Calculated properties

tetragonal Al1 Fe1 Pd6 (P4/mmm), neutral antisite Al on the Fe sublattice, 32-atom supercell, referenced to the pure elements / r²SCAN+rVV10 (remark: doubtful: it includes the strain energy of another functional's geometry) / formation energy E_f -1.83 eV
monoclinic Al1 In1 N6 Sc4 (P2/m), neutral vacancy on the N sublattice (site 2 of 4), 24-atom supercell, referenced to the pure elements / SevenNet-l3i5 (machine-learned potential) / formation energy E_f 2.75 eV
rhombohedral Al1 Au1 S2 (R-3m), neutral vacancy on the S sublattice, 64-atom supercell, referenced to the pure elements / PET-OMAD-S (machine-learned potential) / formation energy E_f 2.26 eV
In6N5As (Cm), neutral In vacancy (site 1 of 4), 36-atom cell, from the pure elements / MS0 (remark: doubtful: it includes the strain energy of another functional's geometry) / formation energy E_f 2.18 eV
trigonal ordered Sc0.375In0.25Al0.375N (P3m1), neutral vacancy on the In sublattice (site 1 of 2), 48-atom supercell, referenced to the pure elements / r²SCAN+rVV10 / formation energy E_f 6.25 eV
Mg3TiRh4 (P4/mmm), neutral Ti-on-Mg antisite (site 2 of 3), 32-atom cell, from the pure elements / PBEsol / formation energy E_f -1.70 eV
monoclinic C1 Ge2 Si3 (Cm), neutral vacancy on the Si sublattice (site 3 of 3), 36-atom supercell, referenced to the pure elements / PBEsol / formation energy E_f 2.90 eV
monoclinic Ca1 Nb1 O6 Sr2 (P2_1/c), neutral vacancy on the O sublattice (site 2 of 3), 40-atom supercell, referenced to the pure elements / r²SCAN+D3(BJ)-ATM / formation energy E_f -0.80 eV